DFT results

1. tetragonal Sr2MgIn3Al4 in P-4m2: rVV10 electronic density of states near the Fermi level (within about 0.4 eV) 0.291 states/eV per atom
2. CaCo4Sn6, film with its surfaces parallel to the (001) planes, about 9 Å thick (on the ordered crystal's own axes), with Pb for the outermost Sn: DFT-PBEsol electronic density of states near the Fermi level (within about 0.2 eV) 0.600 states/eV per atom
3. Ga6P5As in P31m: DFT-PBEsol conduction-band effective mass 0.17 m0
4. trigonal Ag2IrF6 in P-31m, Pb-for-Ag substitution, 16.7% Pb: WC electronic density of states near the Fermi level (within about 0.4 eV) 0.664 states/eV per atom, spin polarization P close to the Fermi level -30.69 %, net spin magnetization integrated over the cell 1.997 Bohr magnetons, maximum site-projected spin moment 0.437 Bohr magnetons
5. tetragonal ordered HfTa0.5Nb0.5C2 in I4/mmm, Cl-for-C substitution (next to 4 Hf, 1 Nb and 1 Ta), 1 in 16: DFT-r2SCAN electronic density of states near the Fermi level (within about 0.4 eV) 0.266 states/eV per atom
6. perovskite KTaO3, Na-for-K substitution, 1 in 8: DFT-r2SCAN cell length a 3.984 Å, avg. dopant–NN distance (12 neighbors) 2.798 Å, per-atom volume change ΔV/V_0 -0.429 %
7. tetragonal TiTaN in P4/nmm: SevenNet-0 (machine-learned potential) V/N 13.0 Å3/atom
8. orthorhombic BiInO3 in Pnma: revTPSS (remark: doubtful: it includes the strain energy of another functional's geometry) E_form -1.40 eV per atom
9. tetragonal RuZnSn4 in I4/mcm, Cu-for-Ru substitution, 1 in 4: SevenNet-0 (machine-learned potential) substitution energy 1.09 eV
10. trigonal K2CuIrH6 in P-3m1: DFT-HSE06 conduction-band effective mass 0.69 m0
11. rhombohedral Ga4BP5 in R3m, (11-20) slab, 5.6 Å film: rMS-RPBEl theoretical band gap 0.35 eV
12. tetragonal Ca8As5S in I-4, Sb-for-As substitution (site 2 of 2), 1 in 10: DFT-r2SCAN substitution energy 0.60 eV
13. PbPoMnO6 in P312, neutral O interstitial, 27-atom cell: DFT-HSE06 (remark: doubtful) theoretical largest energy gap near the Fermi level 1.044 eV
14. monoclinic HgSn3SbP in P21/m, (010) slab, 4.0 Å film: DFT-HSE06 theoretical minimum direct band gap 0.494 eV
15. CaTi2Ir2 in I4/mmm, (100) surface, 8.4 Å film: BLYP electronic density of states near the Fermi level (within about 0.2 eV) 1.027 states/eV per atom
16. monoclinic ordered Mg0.5Hg0.5S0.25Te0.75 in Pm: DFT-HSE06 (remark: doubtful: it includes the strain energy of another functional's geometry) mixing energy relative to Mg4STe3 and Hg4STe3 in the R3m structure 6.094 meV atom⁻¹
17. cubic Ca2Rh6B in Fm-3m, (111) slab, 4.7 Å film: DFT (LDA) workfunction 3.94 eV
18. trigonal ordered Cd0.5Hg0.5S0.5Se0.5 in P3m1: DFT-r2SCAN E_form -0.51 eV per atom
19. monoclinic ordered Sn0.4Ge0.3Si0.3 in Cm, Pb-for-Ge substitution (site 1 of 3), 1 in 9: DFT-HSE06 (remark: doubtful: it includes the strain energy of another functional's geometry) substitution energy 0.27 eV
20. Mg6In2N in Fm-3m: DFT (LDA) (remark: doubtful: it includes the strain energy of another functional's geometry) E_form -0.27 eV per atom
21. TaNbVW in F-43m, (110) surface, 9.0 Å film: HISS+SOC workfunction 4.89 eV
22. Ti3ZnN in P63/mmc, neutral H interstitial, 30-atom cell: DFT-HSE06 electronic density of states near the Fermi level (within about 0.4 eV) 0.247 states/eV per atom
23. rhombohedral Pt6Ga8Ge in R-3, Fe-for-Pt substitution, 1 in 12: DFT-r2SCAN electronic density of states near the Fermi level (within about 0.4 eV) 0.245 states/eV per atom
24. monoclinic Nb5C2 in C2/c, (001) slab, 13.6 Å film: DFT-r2SCAN average nearest-neighbor distance ⟨d_NN⟩ 2.163 Å, geometric slab thickness excluding atomic radii 12.04 Å, minimum interatomic distance 2.102 Å
25. monoclinic Rb2TeO2F4 in C2/m, (110) slab, 20.7 Å film: DFT-PBEsol valence band maximum below the vacuum level 5.80 eV
26. Zr2Ni2Ag in P4/mbm, (100) surface, 10.5 Å film: EV93 (remark: doubtful: the average over energy may be far from the value at the Fermi level itself, and can even change the other way) electronic density of states near the Fermi level (within about 0.2 eV) 0.761 states/eV per atom
27. FeB4O7 in Cmcm, Mn substituting for Fe, 1 in 4: HSE12 theoretical HOMO-LUMO energy gap ΔE_HL 4.974 eV, net spin magnetization integrated over the cell 17 Bohr magnetons, maximum site-projected spin moment 4.410 Bohr magnetons
28. orthorhombic ordered Mo0.5W2.5Al4 in Cmmm: PET-MAD-S 1.6 (machine-learned potential) V/N 15.3 Å3/atom
29. tetragonal LuPb2 in I4/mmm, (101) slab, 10.9 Å film: r2SCAN+SOC (remark: doubtful) electronic density of states near the Fermi level (within about 0.2 eV) 0.832 states/eV per atom
30. Fe8Si in I4/mmm, (101) surface, 6.2 Å film: DFT-HSE06 theoretical band gap 0.00 eV
31. triclinic ordered Zr4Zn1.5Cd0.5O in P1: HSE12s V/N 18.1 Å3/atom
32. monoclinic PdNiGe2 in P21/m, (010) slab, 7.0 Å film: DFT-HSE06 (remark: doubtful: it includes the strain energy of another functional's geometry) surface energy γ 1.39 J/m²